Simulation summary

OsO2Br2 [I4/mmm] by r²SCAN+rVV10 → net magnetization 0.00 μB per atom
Li2Y2MgHfZr2N7 [R3m] by DFT (r2SCAN) → net magnetization 0.00 μB per atom
Li2H [R-3m] by optB86b-vdW → net magnetization 0.00 μB per atom
HfSnS3 [Pnma] by HSE06+D3 → net magnetization 0.00 μB per atom
PbInTeI [R3m] by r²SCAN+rVV10 → net magnetization 0.00 μB per atom
Hf11Zr4C8 [P3m1] by DFT (r2SCAN) (remark: the magnetic order is undecided) → net magnetization 0.02 μB per atom
RbK3Hg4Sb4Te10Se2 [Pm] by DFT (r2SCAN) → net magnetization 0.00 μB per atom
ThFe2P2 [P3221] by DFT (r2SCAN) → net magnetization 0.00 μB per atom
NaSrCa2Nb4O12 [Pmmn] by DFT (r2SCAN) → net magnetization 0.00 μB per atom
Nb2Ru6B [Fm-3m] by DFT (r2SCAN) → net magnetization 0.00 μB per atom
In2Se3 [P63mc] by optB86b-vdW → net magnetization 0.00 μB per atom
V5WSi2 [Pmn21] by DFT (r2SCAN) → net magnetization 0.00 μB per atom
Mg3As2I12 [P2/m] by hybrid DFT (HSE06) → net magnetization 0.00 μB per atom
KBa2SrTi2Ta2O12 [P63/mmc] by DFT (r2SCAN) → net magnetization 0.00 μB per atom
MgW6O12 [R-3] by r²SCANh → net magnetization 0.00 μB per atom
Sc(C2H3O2)(OCN)F [P1] by hybrid DFT (HSE06) → net magnetization 0.00 μB per atom
Se2S [P2/c] by r²SCAN+rVV10 → net magnetization 0.00 μB per atom
Lu3Ga2Al3O12 [Ia-3d] by r²SCANh → net magnetization 0.00 μB per atom
Li8Mg4Hg3ZnP8 [P-4m2] by DFT (r2SCAN) → net magnetization 0.00 μB per atom
In2Sb2Te3 [R-3m] by rev-vdW-DF2 → net magnetization 0.00 μB per atom
IrPtGa3 [Pnc2] by DFT (r2SCAN) → net magnetization 0.00 μB per atom
RbGeSbO5 [Pna21] by DFT (r2SCAN) → net magnetization 0.00 μB per atom
Li2CuBi [F-43m] by DFT (r2SCAN) → net magnetization 0.00 μB per atom
ordered Ba0.5Sr0.5VO3 [Cmc21] by r²SCAN+U → net magnetization 0.20 μB per atom